Simulation summary

According to DFT-PBEsol, Ni3Rh2 (Immm) has a DOS near EF (about ±0.2 eV) of 1.913 states/eV per atom, a spin polarization near EF of -2.41 %, a G_Hill of 101.5 GPa, a Young's modulus (Voigt–Reuss–Hill average) of 263.8 GPa, a maximum atom-resolved spin moment of 0.409 μ_B and a Poisson's ratio νH in the Hill approximation of 0.300.

According to HISS, neutral v_Ru in double perovskite RuGdSr2O6 (40 atoms/cell) (remark: not the ground state; doubtful) has a computed largest eigenvalue gap in the neighborhood of the Fermi level of 0.739 eV, a computed energy gap between occupied and unoccupied states of 0.225 eV, a net magnetic moment of the simulation cell (spin only) of 32 μ_B and a maximum atom-resolved spin moment of 6.830 μ_B.

According to HLE16, the (110) surface of Sn5SSe4 (C2/m) (7.9 Å film) has an ionization potential of 5.6 eV.

According to HISS+SOC, the (010) Ag2TeS3 surface (Cc) (5.7 Å thick) has a computed direct band gap of 3.001 eV.

At the DFT-r2SCAN level, the (010) CoNbGe surface (Pnma) (5.6 Å thick) shows a work function φ of 4.5 eV.

According to DFT-HSE06, the (010) ZnMnF4 surface (P2_1/c) (7.2 Å thick) (remark: not the ground state) has an ionization potential of 7.9 eV.

At the DFT-r2SCAN level, MgY3Sc3Se8 (R-3m) shows a DOS near EF (about ±0.4 eV) of 0.302 states/eV per atom.

According to DFT-PBEsol, neutral v_Hf (site 2 of 3) in Zr3Hf3CN5 (Pmm2) (24 atoms/cell) has a DOS near EF (about ±0.4 eV) of 0.251 states/eV per atom.

At the vdW-DF level, the (100) Ir2Hf2La surface (I4/mmm) (4.5 Å thick) shows a DOS near EF (about ±0.2 eV) of 1.066 states/eV per atom.

According to SG4, the (101) RhIrTi4 surface (P4/mmm) (8.7 Å thick) has a work function φ of 3.2 eV.

According to HISS, BiTaO4 (Pnc2) has a computed largest eigenvalue gap in the neighborhood of the Fermi level of 5.122 eV and a computed energy gap between occupied and unoccupied states of 5.122 eV. As measured, BiTaO4 (phase not stated) has a band gap of 2.6 eV.

According to DFT-PBEsol, Sr_Rb in VRb2Cl4Br2 (I4/mmm) (1/8 substitution) has a DOS near EF (about ±0.4 eV) of 0.437 states/eV per atom, a spin polarization near EF of 99.73 %, a net magnetic moment of the simulation cell (spin only) of 5 μ_B and a maximum atom-resolved spin moment of 1.261 μ_B.

At the HISS+SOC level, the (010) InLaPo2 surface (Amm2) (8.9 Å thick) shows an ionization potential of 4.5 eV.

According to DFT-r2SCAN, In6Pd2Rh (P-3m1) has a DOS near EF (about ±0.2 eV) of 0.412 states/eV per atom.

According to PBEsol+U, CoUSrBaO6 (F-43m) has a maximum atom-resolved spin moment of 2.395 μ_B.

At the r²SCAN+rVV10 level, neutral v_Mo in Co2Mo3N (P4_132) (24-atom simulation cell, with respect to the elemental phases) shows a formation energy E_f of 2.3 eV.

At the r²SCAN+D3(BJ) level, a neutral Pt vacancy (site 2 of 3) in Pt5PdTe12 (C2/m) (36-atom cell, from the pure elements) shows a formation energy E_f of 2.4 eV.

At the DFT-PBEsol level, As substituting for S (site 1 of 3) in In2S3 (I41/amd) (1 in 24) (remark: doubtful) shows a computed largest eigenvalue gap in the neighborhood of the Fermi level of 0.364 eV. Experimentally, undoped In2S3 (β, I41/amd) has a band gap of 2.0 eV.

According to SCAN+rVV10, neutral v_In (site 2 of 2) in In3Pt12Mo (P4/mmm) (32 atoms/cell) has a DOS near EF (about ±0.4 eV) of 0.660 states/eV per atom.

According to HSE12, the (010) PtCaSi surface (Pnma) (4.3 Å thick) (remark: doubtful) has a work function φ of 2.8 eV.

According to PBEsol+DMFT, MoHfBa2O6 (Fm-3m) has a largest screened d-shell local moment in the paramagnetic phase of 1.687 μ_B and a highest instantaneous on-site magnetic moment of the d electrons of 2.118 μ_B.

At the r²SCAN+D3(BJ)-ATM level, Nb substituting for Ta in a sheet of Ta2CS2 (1 in 14) shows a work function φ of 5.5 eV.

According to DFT-PBEsol, SnRuMn2 (F-43m) (remark: doubtful) has a DOS near EF (about ±0.2 eV) of 0.558 states/eV per atom, a mean carrier speed at the Fermi energy of 1.883 10⁵ m/s, a spin polarization near EF of 84.19 % and a maximum atom-resolved spin moment of 3.177 μ_B.

At the PET-OMat-S (machine-learned potential) level, Pt2V3 (Fmmm) shows a volume per atom of 14 Å3/atom.